intermetallic HfMnAu4 (space group C2/m) (+4.5% [010]/[100] shear strain) was studied in PET-OMat-S (machine-learned potential) (remark: without LO-TO splitting), where its maximum zone-center phonon frequency (no LO-TO splitting) equals 185 cm⁻¹. Within r2SCAN, calcium nitride bromide (Ca2NBr) (space group R-3m) is found to have a formation energy of -1.70 eV per atom.